First-principles data

Crystal & Space group & System & experiment & Method & Remark & Result \\
\hline
MgHg5Se6 & R32 & on the lattice of MgPb5Se6 & - & GGA-PBEsol & - & reflectance (589 nm) 37.75 %; refractive index at 589 nm 3.193; extinction coefficient k at 589 nm 1.714; refractive index at 193 nm 1.516; extinction coefficient k at 193 nm 1.660 \\
CrRh4 & I4/m & - & - & EV93 & - & net spin moment 0.3 μB/atom \\
ordered Ga0.5In0.5P0.75As0.25 & Cmm2, #35 & P1 order & - & optB88-vdW & doubtful: it includes the strain energy of another functional's geometry & total energy with respect to the Cmm2-ordered phase 2.063 meV atom⁻¹ \\
W3Pb & Pm-3n, #223 & +1.5% biaxial strain in the (111) plane & - & EAM (force field) & - & strain energy 9.483 meV atom⁻¹; mean biaxial stress (tension positive) 5.099 GPa \\
Al2Co5Ni & I4/mmm, #139 & - & - & PET-OMat-S (machine-learned potential) & - & lowest q = 0 optical phonon frequency ν_opt (minus sign if imaginary) 47.58 1/cm \\
CdSbAs & P3m1, #156 & - & - & RPA@r2SCAN & doubtful: it includes the strain energy of another functional's geometry & enthalpy of formation 0.1 eV atom⁻¹ \\
AlTa2W5 & Pm, #6 & - & - & MACE-MPA-0 (machine-learned potential) & - & shear modulus (VRH average) 92.45 GPa; aggregate Young's modulus Y (VRH) 249.3 GPa; ν (Hill average) 0.348; longitudinal sound speed in the polycrystalline material 4.886 km/s; polycrystalline transverse sound velocity 2.357 km/s; elastic-constant Debye temperature TD 311.0 K \\
TiCrIrZn & F-43m, #216 & - & - & GGA-PBEsol & without LO-TO splitting & top zone-centre optical mode 271 1/cm \\
delafossite LaCuO2 & - & +1.5% biaxial strain in the (11-20) plane & - & r²SCAN & - & strain energy 4.871 meV atom⁻¹; mean biaxial stress (tension positive) 2.842 GPa \\
Pb2MgSi2O7 & P-421m, #113 & - & - & r²SCAN & - & elastic stiffness coefficient c13 51.52 GPa; elastic stiffness coefficient c33 131.0 GPa; elastic stiffness coefficient c44 37.16 GPa; ν (Hill average) 0.295; longitudinal sound speed in the polycrystalline material 4.743 km/s; polycrystalline transverse sound velocity 2.558 km/s \\
AuRhGeS4 & Imma & -2.25% biaxial strain in the (100) plane & - & GGA-PBEsol & doubtful: two programs disagree under PBEsol & strain energy 10.32 meV atom⁻¹ \\
NdIr2Cd & Pmma & - & - & MACE-MPA-0 (machine-learned potential) & - & bulk modulus B0 96 GPa \\
Ag7Au2 & I4/mmm, #139 & - & - & r²SCAN & - & density ρ 12.22 g/cm³; mean NN distance 2.883 Å; cell parameter a 2.883 Å; c 37.57 Å; Au-site bond length averaged over the 12 nearest neighbours 2.911 Å \\
NaCrSe2 & P-3m1 & - & NaCrSe2 (R-3m): ordered moment = 2.3 μB (for Cr, neutron diffraction) & LDA & - & highest spin magnetic moment among all atomic sites 3.269 Bohr magnetons \\
Ru3Ni & Pmm2 & +1.5% biaxial strain in the (001) plane & - & WC & - & computed energy band gap 0.0 eV \\
ZrPt5Co2 & I4/mmm, #139 & - & - & GGA-PBEsol & - & net spin moment 0.6 μB/atom \\
ZrPtO4 & I41md, #109 & - & - & MACE-MPA-0 (machine-learned potential) & without LO-TO splitting & top zone-centre optical mode 693 1/cm \\
ordered MgS0.25Se0.5Te0.25 & C222, #21 & C222 order & - & DD-r2SCANH & - & computed energy band gap 4.0 eV \\
ordered Ca3Sn0.5Si0.5O & P4/mmm, #123 & +2.4% biaxial strain in the (110) plane & - & WC & - & computed energy band gap 0.0 eV \\
Si8Ge3C3Sn2 & Pm, #6 & - & - & PET-MAD-S 1.6 (machine-learned potential) & - & average volume per atom 18 Å³/atom \\
CdZn3S3Se & Amm2 & - & - & r²SCAN & - & average volume per atom 22 Å³/atom \\
Ru6CoAu & Pm-3, #200 & - & - & r²SCAN & - & density ρ 12.68 g/cm³; mean NN distance 2.437 Å; cell parameter a 4.834 Å; Au-site bond length averaged over the 12 nearest neighbours 2.718 Å \\
scandium monoselenide (ScSe) & P63/mmc, #194 & on the lattice of ScTe & - & GGA-PBEsol & - & bulk modulus B0 31 GPa \\
Sc4PdPtAl2 & Pmm2, #25 & - & - & r²SCAN & - & electronic density of states near the Fermi level (within about 0.2 eV) 0.740 states/eV per atom \\